First-principles data

When La6AuIn5 (Immm, no. 71) is calculated with r2SCAN meta-GGA, the nearest neighbours (La–Au) is 3.30 Å and the nearest neighbours (La–In) is 3.37 Å.

When LiPbPuO5 (C2/c, no. 15) is calculated with r2SCAN meta-GGA, the nearest neighbours (Pu–O) is 1.86 Å, the nearest neighbours (Li–O) is 1.99 Å and the nearest neighbours (Pb–O) is 2.31 Å.

We ran r2SCAN meta-GGA on CeIrH3 (Cmcm) and found that its nearest neighbours (Ir–H) is 1.67 Å and its nearest neighbours (Ce–H) is 2.43 Å.

When ZrRhCuAl (F-43m, no. 216) is calculated with r2SCAN meta-GGA, the nearest neighbours (Cu–Al) is 2.72 Å, the nearest neighbours (Rh–Al) is 2.72 Å and the nearest neighbours (Zr–Rh) is 2.72 Å.

We ran r2SCAN meta-GGA on Cu2VTe3 (C2/m, no. 12) and found that its nearest neighbours (Cu–Te) is 2.51 Å and its nearest neighbours (V–Te) is 2.67 Å.

When CaNpF6 (Fm-3m) is calculated with r2SCAN+U, the nearest neighbours (Np–F) is 2.17 Å and the nearest neighbours (Ca–F) is 2.25 Å.

When RaRuF6 (R-3m) is calculated with r2SCAN meta-GGA, the nearest neighbours (Ru–F) is 1.92 Å and the nearest neighbours (Ra–F) is 2.86 Å.

When C12H12N2O7 (P21212) is calculated with r2SCAN+rVV10, the nearest neighbours (H–O) is 0.99 Å, the nearest neighbours (H–N) is 1.04 Å, the nearest neighbours (C–H) is 1.08 Å, the nearest neighbours (C–O) is 1.23 Å and the nearest neighbours (C–C) is 1.36 Å.

When NaYCu2Sb2 (P-3m1, no. 164) is calculated with r2SCAN meta-GGA, the nearest neighbours (Cu–Sb) is 2.54 Å, the nearest neighbours (Y–Cu) is 3.11 Å and the nearest neighbours (Na–Sb) is 3.34 Å.

We ran r2SCAN+rVV10 on RbLiSnTe2 (C2/m) and found that its nearest neighbours (Li–Te) is 2.74 Å, its nearest neighbours (Sn–Te) is 2.92 Å and its nearest neighbours (Rb–Te) is 3.76 Å.

We ran r2SCAN+rVV10 on BiSb2Te3 (P-3m1, no. 164) and found that its nearest neighbours (Sb–Sb) is 2.93 Å, its nearest neighbours (Sb–Te) is 3.01 Å and its nearest neighbours (Bi–Te) is 3.06 Å.

We ran r2SCAN meta-GGA on Y5Ag (C2/m, no. 12) and found that its nearest neighbours (Y–Ag) is 3.06 Å and its nearest neighbours (Y–Y) is 3.39 Å.

When Cs2Hf2O5 (C2/m, no. 12) is calculated with r2SCAN meta-GGA, the nearest neighbours (Hf–O) is 1.87 Å and the nearest neighbours (Cs–O) is 2.99 Å.

We ran r2SCAN meta-GGA on GdPt3 (Pm-3m, no. 221) and found that its nearest neighbours (Gd–Pt) is 2.91 Å.

We ran r2SCAN meta-GGA on Li2LaNpO2Te2 (P4mm, no. 99) and found that its nearest neighbours (Np–O) is 2.38 Å, its nearest neighbours (La–O) is 2.41 Å and its nearest neighbours (Li–Te) is 2.73 Å.

We ran r2SCAN+U on CrNbO4 (P2/c, no. 13) and found that its nearest neighbours (Nb–O) is 1.91 Å and its nearest neighbours (Cr–O) is 1.99 Å.

We ran r2SCAN meta-GGA on CaCoIr (Imma, no. 74) and found that its nearest neighbours (Co–Ir) is 2.59 Å and its nearest neighbours (Ca–Ir) is 2.97 Å.

We ran r2SCAN meta-GGA on Cm2Ta2O7Cl2 (C2/m, no. 12) and found that its nearest neighbours (Ta–O) is 1.91 Å, its nearest neighbours (Cm–O) is 2.37 Å and its nearest neighbours (Cm–Cl) is 2.86 Å.

When alpha-MnTe2O5 is calculated with r2SCAN+U, the nearest neighbours (Te–O) is 1.88 Å and the nearest neighbours (Mn–O) is 2.11 Å.

We ran r2SCAN meta-GGA on Y7Fe2Se2 (Imm2, no. 44) and found that its nearest neighbours (Y–Fe) is 2.81 Å and its nearest neighbours (Y–Se) is 2.99 Å.

When BaCuBiAs (P4/nmm, no. 129) is calculated with r2SCAN+rVV10, the nearest neighbours (Cu–As) is 2.50 Å, the nearest neighbours (Bi–Bi) is 3.10 Å and the nearest neighbours (Ba–As) is 3.39 Å.

We ran r2SCAN+U on Rb2KPu3O12 (R-3m, no. 166) and found that its nearest neighbours (Pu–O) is 1.79 Å, its nearest neighbours (Rb–O) is 2.90 Å and its nearest neighbours (K–O) is 2.94 Å.

We ran r2SCAN meta-GGA on Na2CuMnS4 (C2, no. 5) and found that its nearest neighbours (Mn–S) is 2.15 Å, its nearest neighbours (Cu–S) is 2.25 Å and its nearest neighbours (Na–S) is 2.74 Å.

When MgHf12In3 (P4/mmm, no. 123) is calculated with r2SCAN meta-GGA, the nearest neighbours (Hf–Hf) is 3.11 Å, the nearest neighbours (Hf–In) is 3.12 Å and the nearest neighbours (Mg–Hf) is 3.12 Å.